Simulation summary

formula & system & theory & remark & intrinsic switching field from the maximum slope of the energy path, forward [MV/cm] & intrinsic E_c from the steepest slope of the path (backward) [MV/cm] \\
\hline
germanium-doped wurtzite Al₀.₇₅Sc₀.₂₅N (18.8% of the cation sites) with 6.25% compensating cation vacancies & zero stress, single Al₂₄Sc₁₂Ge₉N₄₈ SQS, homogeneous polarization switching via the nonpolar h-BN-like phase & r2SCAN+rVV10 & this method missed its lab check; real films switch at far lower fields & 19.9 & 20.9 \\
polar orthorhombic (Pca21) ZrO₂ with Ga on 3.12% of the cation sites and Ta on 3.12% of the cation sites & zero stress, single Zr₃₀GaTaO₆₄ SQS, homogeneous polarization switching via Pbcm, O ions crossing the cation planes & PBEsol & the same calculation in r2SCAN+rVV10 missed its lab check; real films switch at far lower fields & 13.3 & 13.1 \\
Pca2_1 ZrO₂:Sn with 6.25% Sn on the cation sublattice and 1.56% uncompensated O vacancies on the O sublattice & at zero stress, one Zr₃₀Sn₂O₆₃ SQS realization, spatially uniform switching, roles of polar and spacer layers exchanged & r2SCAN & the same calculation in r2SCAN+rVV10 missed its lab check; real films switch at far lower fields & 8.2 & 6.3 \\
germanium-doped ZrO₂ in the polar Pca2_1 phase, Ge on 6.25% of cation sites & film orientation (111), biaxial strain -2%, one Zr₃₀Ge₂O₆₄ SQS, switching path: uniform, polar ↔ spacer layer swap & r2SCAN & the same calculation in r2SCAN+rVV10 missed its lab check; probably an upper bound; real films switch at far lower fields & 6.8 & 6.9 \\